gaseous AuMe3(PMe3), name: trimethyl(trimethylphosphine)gold by binary-encounter-Bethe (BEB) theory on Hartree-Fock orbitals with an ωB97M-V threshold (remark: not checked against measurements; Hartree-Fock's electronic state may differ from DFT's) → total electron-impact ionization cross section at 10 eV 0.589 Å², total electron-impact ionization cross section at 12 eV 1.41 Å², total electron-impact ionization cross section at 15 eV 3.63 Å², total electron-impact ionization cross section at 20 eV 9.51 Å², total electron-impact ionization cross section at 30 eV 18.2 Å², total electron-impact ionization cross section at 50 eV 25.4 Å²
amorphous form of InGaZnO4, Ga atom (neighbours O at 1.82, 1.85, 1.86 and 1.93 Å; nearest metal Zn at 2.88 Å; 4.16 Å from the defect) at an O vacancy (charge +1; the missing O was bonded to 2 In and 1 Ga; nearest metals Ga at 1.9 Å, In at 2.1 Å, In at 3.0 Å, Ga at 3.7 Å and Ga at 3.7 Å) by LAK on r²SCAN geometries (remark: a learned potential made the glass; it may ionize in a larger cell; this form is never the stable one in HSE06) → net s spin on the atom (in its PAW sphere) 0.007 electrons, net p spin on the atom (in its PAW sphere) 0.006 electrons, net d spin on the atom (in its PAW sphere) 0.001 electrons
the second transition state in the aqueous cleavage of the Si-N bond of Si(NH2)3-NHSi(OH)3 (a cluster model of silicon nitride) by H3PO4, 3 further explicit waters, etchant at 1 mol/L, associative path; at this point: H transfer by ωB97M-V/SMD//B3LYP-D4 → Si-N Wiberg bond order (bond to the leaving group) 0.60, intrinsic atomic orbital charge on the central Si 1.75 e, intrinsic atomic orbital charge on the leaving N -1.07 e
a-Si3N4 with 4.3 NH2/nm² and 4.3 NH/nm², reaction N-H* + Hf(OtBu)4 → N-Hf(OtBu)3* + tBuOH (Hf(OtBu)4 = tetrakis(tert-butoxo)hafnium) at a full inhibitor layer of butanal (bound by butanal → C4H8O*; 0.9 per nm²), 1.16 nm² surface unit cell by ωB97M-V//r²SCAN+rVV10 (remark: not checked against measurements; an unconfirmed saddle; crowded by its periodic images; its edge-sharing tetrahedra may be unusually reactive; one patch of a glass that a learned potential made; the slab has a lower form) → activation barrier (from the adsorbed state) 0.62 eV
gas-phase dissociative electron attachment e⁻ + Se(tBu)Cl → Se(tBu) + Cl⁻ by ωB97M-V//ωB97X-D3(BJ) (remark: not checked against measurements) → thermochemical threshold energy at 0 K -0.84 eV
Ga-Zn-O in the amorphous phase (Ga:Zn at. ratio 1:2), Zn atom (neighbours O at 1.93, 1.97 and 2.02 Å; H at 2.25 Å; nearest metal Zn at 2.89 Å; 2.18 Å from the defect) at an O vacancy holding one H (charge 0; as H on metal; the missing O was bonded to 1 Ga and 3 Zn; nearest metals Ga at 1.8 Å, Zn at 2.1 Å, Zn at 2.2 Å, Zn at 3.0 Å and Ga at 3.3 Å) by r2SCAN (remark: not checked against measurements; a learned potential made the glass; the isotropic part lacks core polarization; this form is never the stable one in HSE06) → isotropic ⁶⁷Zn hyperfine coupling 82.9 MHz, principal ⁶⁷Zn hyperfine value (smallest in size) 77.0 MHz, principal ⁶⁷Zn hyperfine value (middle in size) 82.4 MHz, principal ⁶⁷Zn hyperfine value (largest in size) 89.2 MHz
wurtzite GaN alloyed with Li and Ti at 2.08% and 4.17% of the cation sites, respectively, zero stress, one Ga45Ti2LiN48 special quasirandom structure (SQS) by PBEsol (remark: the same calculation in r2SCAN+rVV10 missed its lab check) → optical permittivity perpendicular to c 6.01, optical permittivity along c 6.23
(100)-oriented β-ZrF4 surface, reaction Zr* + 4 F* + 4 C2H6(g) → Zr vacancy + Zr(C2H5)4(g) + 4 HF(g) at a top Zr atom (originally bonded to 6 F), surface unit cell of 1.54 nm² by HSE06-D3(BJ)//r²SCAN+rVV10 (remark: r2SCAN+rVV10 missed its lab check on which materials etch) → overall reaction energy per atom removed 12.94 eV
pair of neutral Rb and I atoms in vacuum, zero of energy at infinitely separated atoms, lowest electronic state obtained by scalar-relativistic LDA (remark: not checked against measurements) → interaction energy (0.3 Å apart) 11375.3 eV, interaction energy (0.35 Å apart) 7786.1 eV, interaction energy (0.4 Å apart) 5368.5 eV, interaction energy (0.45 Å apart) 3814.2 eV, interaction energy (0.5 Å apart) 2811.5 eV, interaction energy (0.6 Å apart) 1636.5 eV
monoclinic O2Zr (space group P21/c, No. 14), O vacancy (VO), 3-fold Zr-coordinated O site, mean distance 2.09 Å, total magnetic moment 0 μB for q = +2 and 1 μB for q = +1 by HSE06 (remark: the host also self-traps holes; such energies were too low in their lab check) → vertical emission energy if radiative (hole capture at charge +1) 2.55 eV, vertical photoionization energy (hole release from charge +2) 4.80 eV
orthorhombic Si2Zr (space group Cmcm, No. 63), Zr on Si's site paired with interstitial Si, energetically most favorable configuration among those sampled by r²SCAN + dilute-defect thermodynamics (remark: not checked against measurements) → effective (Arrhenius) formation energy at 300 °C (stoichiometric crystal) 6.37 eV, effective (Arrhenius) formation energy at 300 °C (0.2 at.% excess Si) 7.47 eV, effective (Arrhenius) formation energy at 300 °C (0.2 at.% excess Zr) 4.17 eV
gas-phase proton-transfer reaction SiH2I2 + CH3OH → SiHI2OCH3 + H2 by PW6B95-D3(BJ)//ωB97X-D3(BJ) → reaction enthalpy at 298 K -101.0 kJ/mol
pair of neutral Cl and As atoms in vacuum, lowest-energy state found, classical scattering from the repulsive branch, as a function of c.m. collision energy by scalar-relativistic PBE0 (remark: not checked against measurements) → momentum-transfer cross section (at 100 eV) 3.67 Å², momentum-transfer cross section (at 300 eV) 2.12 Å², momentum-transfer cross section (at 1000 eV) 1.06 Å², momentum-transfer cross section (at 3000 eV) 0.507 Å²
monoclinic P21/c HfO2, pinned to the (001) surface mesh of the polar phase at +3% biaxial strain, own lowest-energy film orientation by r2SCAN (remark: not checked against measurements) → energy relative to the polar Pca21 film -127.9 meV per formula unit
perovskite SrTiO3/CaHfO3 (111) superlattice, 2 and 2 cation planes in turn, stress-free, space group R3, pseudocubic axes a ≤ b ≤ c by r²SCAN+rVV10 (remark: not checked against measurements; omits the quantum motion that keeps real SrTiO3 non-polar) → mean polar displacement of Ti along a 0.085 Å, mean polar displacement of Ti along b 0.085 Å, mean polar displacement of Ti along c 0.085 Å
cubic In2O3, K replacing In (KIn), In(S6) site, q = -2, without phonon-carrier scattering, n_def = 1e20 cm⁻³ by HSE06 (partly with r²SCAN force constants) + T-matrix and Boltzmann transport (remark: the same calculation in r2SCAN missed its lab check on dopants that give free carriers; the defect's scattering is probably a little low) → mean phonon-defect scattering rate from the force-constant change alone (0.5 THz) 0.033 ns⁻¹, mean phonon-defect scattering rate from the force-constant change alone (1 THz) 0.55 ns⁻¹, mean phonon-defect scattering rate from the force-constant change alone (1.5 THz) 75 ns⁻¹, mean phonon-defect scattering rate from the force-constant change alone (2 THz) 18 ns⁻¹, mean phonon-defect scattering rate from the force-constant change alone (3 THz) 58 ns⁻¹, mean phonon-defect scattering rate from the force-constant change alone (4 THz) 70 ns⁻¹
the aqueous half-reaction [VO(OH)(H2O)4]²⁺ + H⁺ + e⁻ ⇌ [VO(H2O)5]²⁺ by ωB97M-V/SMD//B3LYP-D4 with no outer waters (remark: this method missed its lab check; the method's mean absolute error on like measurements is 0.49 V) → standard reduction potential vs SHE 1.84 V
first transition state in the aqueous cleavage of the Si-O bond of Si(CH=CH2)(OH)2-OSiH3 (a cluster model of a low-k film or a silane's monolayer) by F⁻, 3 further explicit waters, etchant at 1 mol/L, associative path; at this point: Si-F forms by B3LYP-D4/C-PCM → Si-O distance (bond to the leaving group) 1.695 Å, magnitude of the imaginary frequency 113 cm-1, Si-F distance (forming bond) 2.148 Å, angle between the forming bond and the bond to the leaving group 175 degrees
the gas-phase reaction SnMe3 → SnMe2 + Me by r²SCAN-D4//PBE0-D3(BJ) → bond dissociation enthalpy at 298 K 162.2 kJ/mol
amorphous Al2O3 with 7.2 OH per nm², reaction Mo(cht)(CO)3 → Mo(cht)(CO)2* + CO (Mo(cht)(CO)3 = tricarbonyl(cycloheptatriene)molybdenum) at a full inhibitor layer of (dimethylamino)trimethylsilane (bound by SiMe3(NMe2) + H* → SiC3H9* + C2H7N; 2.7 per nm²), 1.11 nm² cell, gas at 10 Pa by transition-state theory on HSE06-D3(BJ)//r²SCAN+rVV10 (remark: not checked against measurements; a spectator ligand has slipped on or left its metal; one patch of a glass that a learned potential made; the slab has a lower form; with estimated vibrations) → log10 of the net rate per site in s⁻¹, ignoring competing reactions (150 °C) -19.8, log10 of the net rate per site in s⁻¹, ignoring competing reactions (250 °C) -16.4, log10 of the net rate per site in s⁻¹, ignoring competing reactions (350 °C) -14.1
a-In–Ga–Zn–O with cation ratio In:Ga:Zn = 5:1:3, O atom (bonded to 3 In; 3.00 Å from the defect) at an O vacancy (charge +2; the missing O was bonded to 3 In; nearest metals In at 2.3 Å, In at 2.6 Å, In at 2.6 Å, Zn at 2.9 Å and In at 2.9 Å) by r2SCAN (remark: such values missed their lab check; a learned potential made the glass) → quadrupole coupling C_Q of ¹⁷O 3.56 MHz, field-gradient asymmetry η 0.70
Ti(C2H5)I3* → TiI3* + C2H5* on the Al-terminated γ-TiAl (110) surface by RPBE//rev-vdW-DF2 (remark: may include the slab's own magnetism) → activation barrier from the adsorbed reactant 0.36 eV
Cl_O in a-Ga2O3, at an O site with original Ga–O bond lengths of 1.81, 1.87 and 1.92 Å, EF at the CBM, referenced to ½Cl2 and ½O2 by HSE06 (remark: a learned potential made the glass; not checked against measurements; one site in one model) → formation energy (charge +1) 4.77 eV, formation energy (charge -1) 4.69 eV
Ru(0001) (clean surface), O atom (in C3NiO3; bonded to C; O-C 1.17 Å; one of 2 alike) of the adsorbed product of the step Ni(CO)4 → Ni(CO)3* + CO*, adsorbed at a surface density of 0.99 × 10¹⁴ per cm² by PBEsol ΔSCF on r²SCAN+rVV10 geometries (remark: not checked against measurements; the product may have lower forms) → core-level O 1s binding-energy shift (relative to O bonded to C in gaseous Ni(CO)4, after adding the adsorbate-free surface's work function) -3.81 eV